Calculated properties

With DFT (PBEsol), we obtain for tetragonal LaScAl$_2$O$_6$ [I$\bar{4}$2m] a ρ$_{calc}$ of 5.485 g/cc, a mean nearest-neighbor separation of 1.971 Å, a cell length a of 5.211 Å, a lattice constant c of 7.444 Å and an average distance from the Sc site to its 8 nearest neighbors of 2.388 Å.

With DFT (PBEsol), we obtain for Cu4ClI3 [Cm] (at 2 GPa) an average electron effective mass of 0.18 m_e.